Computed values

the gas-phase protolysis W(NH2)Cl4 + NH3 → W(NH2)2Cl3 + HCl | r2SCAN-D4//ωB97X-D3(BJ) (remark: the same calculation in ωB97M-V missed its lab check on transition metals' reaction enthalpies; strong spin-orbit coupling is left out) | reaction enthalpy ΔH_r (298 K) 19.2 kJ mol⁻¹
gas-phase oxidative addition Ir(EtCp) + SiHCl3 → IrH(SiCl3)(EtCp) | ωB97M-V//ωB97X-D3(BJ) (remark: this method missed its lab check on transition metals' reaction enthalpies; strong spin-orbit coupling is left out; an atom bridges the metal and another atom in the product) | reaction enthalpy ΔH_r (298 K) -361.7 kJ mol⁻¹ | reaction Gibbs free energy (T = 100 °C, p = 1 bar) -285.7 kJ mol⁻¹ | reaction Gibbs free energy (T = 200 °C, p = 1 bar) -264.5 kJ mol⁻¹ | reaction Gibbs free energy (T = 300 °C, p = 1 bar) -243.4 kJ mol⁻¹ | reaction Gibbs free energy (T = 400 °C, p = 1 bar) -222.3 kJ mol⁻¹
gas-phase protolysis Cu(P(CH3)3)(acac) + HI → Cu(P(CH3)3)I + Hacac, Hacac: acetylacetone (enol), acac: acetylacetonate | ωB97M-V//ωB97X-D3(BJ) (remark: this method missed its lab check on transition metals' reaction enthalpies) | reaction enthalpy ΔH_r (298 K) -75.1 kJ mol⁻¹ | reaction Gibbs free energy (T = 100 °C, p = 1 bar) -81.3 kJ mol⁻¹ | reaction Gibbs free energy (T = 200 °C, p = 1 bar) -83.2 kJ mol⁻¹ | reaction Gibbs free energy (T = 300 °C, p = 1 bar) -85.0 kJ mol⁻¹ | reaction Gibbs free energy (T = 400 °C, p = 1 bar) -86.7 kJ mol⁻¹
gas-phase oxidative addition MoHCp(CO)2 + SiH2Cl2 → MoH(SiH2Cl)CpCl(CO)2 | PBE0-D3(BJ)//ωB97X-D3(BJ) (remark: the same calculation in ωB97M-V missed its lab check on transition metals' reaction enthalpies) | reaction enthalpy ΔH_r (298 K) -114.3 kJ mol⁻¹
the gas-phase ligand exchange NbCp(CO)4 + Al(CH3)3 → Nb(CH3)(CO)4 + Al(CH3)2Cp | PBE0-D3(BJ)//ωB97X-D3(BJ) (remark: not checked against measurements) | reaction enthalpy ΔH_r (298 K) 240.4 kJ mol⁻¹
the gas-phase protolysis TiCl4 + HBr → TiBrCl3 + HCl | PW6B95-D3(BJ)//ωB97X-D3(BJ) (remark: the same calculation in ωB97M-V missed its lab check on transition metals' reaction enthalpies) | reaction enthalpy ΔH_r (298 K) -1.3 kJ mol⁻¹
the gas-phase oxidative addition Rh(C2H4)(acac) + N2H4 → Rh(C2H4)(acac)(NH2)2, acac: acetylacetonate | r2SCAN-D4//ωB97X-D3(BJ) (remark: the same calculation in ωB97M-V missed its lab check on transition metals' reaction enthalpies) | reaction enthalpy ΔH_r (298 K) -153.8 kJ mol⁻¹
gas-phase silylation Rh(Me-amd)(CO)2 + SiH4 → Rh(SiH3)(CO)2 + HMe-amd, HMe-amd: N,N'-dimethylacetamidine, Me-amd: N,N'-dimethylacetamidinate | ωB97M-V//ωB97X-D3(BJ) (remark: not checked against measurements) | reaction enthalpy ΔH_r (298 K) 70.8 kJ mol⁻¹ | reaction Gibbs free energy (T = 100 °C, p = 1 bar) 49.5 kJ mol⁻¹ | reaction Gibbs free energy (T = 200 °C, p = 1 bar) 43.1 kJ mol⁻¹ | reaction Gibbs free energy (T = 300 °C, p = 1 bar) 36.6 kJ mol⁻¹ | reaction Gibbs free energy (T = 400 °C, p = 1 bar) 30.0 kJ mol⁻¹
the gas-phase protolysis Co(acac)2 + HN(CH3)2 → Co(N(CH3)2)(acac) + Hacac, Hacac: acetylacetone (enol), acac: acetylacetonate | PBE0-D3(BJ)//ωB97X-D3(BJ) (remark: the same calculation in ωB97M-V missed its lab check on transition metals' reaction enthalpies) | reaction enthalpy ΔH_r (298 K) 144.3 kJ mol⁻¹
the gas-phase oxidative addition Co(CH2CHCH2)(CO)2 + SiH2Cl2 → Co(CH2CHCH2)(SiH2Cl)Cl(CO)2 | PBE0-D3(BJ)//ωB97X-D3(BJ) (remark: the same calculation in ωB97M-V missed its lab check on transition metals' reaction enthalpies; a species has a lower, rearranged form; the path may end in a higher isomer of the product) | reaction enthalpy ΔH_r (298 K) 10.3 kJ mol⁻¹
vapor-phase conversion of MoBr₄ to Mo(CH₃CH(CH₃)O)Br₃ by protonolysis with CH₃CH(CH₃)OH (byproduct HBr) | r2SCAN-D4//ωB97X-D3(BJ) (remark: the same calculation in ωB97M-V missed its lab check on transition metals' reaction enthalpies) | reaction enthalpy ΔH_r (298 K) 10.8 kJ mol⁻¹
gas-phase protolysis Rh(acac)(cod) + (CH3)2NNH2 → Rh(CH3N(CH3)NH)(cod) + Hacac, Hacac: acetylacetone (enol), acac: acetylacetonate, cod: 1,5-cyclooctadiene | ωB97M-V//ωB97X-D3(BJ) (remark: this method missed its lab check on transition metals' reaction enthalpies) | reaction enthalpy ΔH_r (298 K) 98.1 kJ mol⁻¹ | reaction Gibbs free energy (T = 100 °C, p = 1 bar) 93.6 kJ mol⁻¹ | reaction Gibbs free energy (T = 200 °C, p = 1 bar) 92.3 kJ mol⁻¹ | reaction Gibbs free energy (T = 300 °C, p = 1 bar) 91.1 kJ mol⁻¹ | reaction Gibbs free energy (T = 400 °C, p = 1 bar) 89.8 kJ mol⁻¹
vapor-phase ligand metathesis of SiHBr₃ with SiH₄ giving SiH₂Br₂ and SiH₃Br | ωB97M-V//ωB97X-D3(BJ) (remark: not checked against measurements) | reaction enthalpy ΔH_r (298 K) 2.1 kJ mol⁻¹ | reaction Gibbs free energy (T = 100 °C, p = 1 bar) -5.5 kJ mol⁻¹ | reaction Gibbs free energy (T = 200 °C, p = 1 bar) -7.7 kJ mol⁻¹ | reaction Gibbs free energy (T = 300 °C, p = 1 bar) -10.0 kJ mol⁻¹ | reaction Gibbs free energy (T = 400 °C, p = 1 bar) -12.3 kJ mol⁻¹
the gas-phase protolysis ZrCl4 + CH3CH(CH3)OH → Zr(CH3CH(CH3)O)Cl3 + HCl | r2SCAN-D4//ωB97X-D3(BJ) (remark: the same calculation in ωB97M-V missed its lab check on transition metals' reaction enthalpies) | reaction enthalpy ΔH_r (298 K) -10.0 kJ mol⁻¹
W(CH₂)(CH₃)₅ + CH₄ abstraction channel of the gas-phase W(CH₃)₆ + CH₃ reaction | ωB97M-V//ωB97X-D3(BJ) (remark: this method missed its lab check on transition metals' reaction enthalpies; a species has a lower, rearranged form) | reaction enthalpy ΔH_r (298 K) -33.4 kJ mol⁻¹ | reaction Gibbs free energy (T = 100 °C, p = 1 bar) -38.8 kJ mol⁻¹ | reaction Gibbs free energy (T = 200 °C, p = 1 bar) -39.7 kJ mol⁻¹ | reaction Gibbs free energy (T = 300 °C, p = 1 bar) -40.5 kJ mol⁻¹ | reaction Gibbs free energy (T = 400 °C, p = 1 bar) -41.2 kJ mol⁻¹
the gas-phase abstraction Ru(C2H5)Cp(CO)2 + F → Ru(CH3CH)Cp(CO)2 + HF | PBE0-D3(BJ)//ωB97X-D3(BJ) (remark: the same calculation in ωB97M-V missed its lab check on transition metals' reaction enthalpies) | reaction enthalpy ΔH_r (298 K) -160.6 kJ mol⁻¹
Rh(Me-amd)(CO) + CH₄ → RhH(Me-amd)(CH₃)(CO) (oxidative addition, gas phase), Me-amd: N,N'-dimethylacetamidinate | PBE0-D3(BJ)//ωB97X-D3(BJ) (remark: the same calculation in ωB97M-V missed its lab check on transition metals' reaction enthalpies) | reaction enthalpy ΔH_r (298 K) -23.1 kJ mol⁻¹
gas-phase protolysis Ti(N(CH3)2)3Cp + HI → Ti(N(CH3)2)3I + CpH | r2SCAN-D4//ωB97X-D3(BJ) (remark: the same calculation in ωB97M-V missed its lab check on transition metals' reaction enthalpies) | reaction enthalpy ΔH_r (298 K) -52.9 kJ mol⁻¹
vapor-phase ligand metathesis of HfF₄ with SiH(CH₃)₃ giving HfHF₃ and SiF(CH₃)₃ | CCSD(T)//ωB97X-D3(BJ) (remark: not checked against measurements) | reaction enthalpy ΔH_r (298 K) 61.4 kJ mol⁻¹
the gas-phase protolysis SiF4 + HBr → SiBrF3 + HF | PBE0-D3(BJ)//ωB97X-D3(BJ) | reaction enthalpy ΔH_r (298 K) 58.1 kJ mol⁻¹
gas-phase reaction Ti(CH₃)Cl₃ + HCOOH → Ti(HCOO)Cl₃ + CH₄ | ωB97M-V//ωB97X-D3(BJ) (remark: this method missed its lab check on transition metals' reaction enthalpies) | reaction enthalpy ΔH_r (298 K) -130.0 kJ mol⁻¹ | reaction Gibbs free energy (T = 100 °C, p = 1 bar) -117.9 kJ mol⁻¹ | reaction Gibbs free energy (T = 200 °C, p = 1 bar) -114.2 kJ mol⁻¹ | reaction Gibbs free energy (T = 300 °C, p = 1 bar) -110.3 kJ mol⁻¹ | reaction Gibbs free energy (T = 400 °C, p = 1 bar) -106.2 kJ mol⁻¹
gas-phase addition of HCHO to MoO₂(acac)2 giving Mo(HCOO)(acac)2(OH), acac: acetylacetonate | r2SCAN-D4//ωB97X-D3(BJ) (remark: not checked against measurements) | reaction enthalpy ΔH_r (298 K) -81.2 kJ mol⁻¹
the gas-phase protolysis SiClF(CH3)2 + HF → SiClF2CH3 + CH4 | r2SCAN-D4//ωB97X-D3(BJ) | reaction enthalpy ΔH_r (298 K) -149.5 kJ mol⁻¹
the gas-phase abstraction SiCl(CH3)3 + F → SiCl(CH2)(CH3)2 + HF | PBE0-D3(BJ)//ωB97X-D3(BJ) | reaction enthalpy ΔH_r (298 K) -135.5 kJ mol⁻¹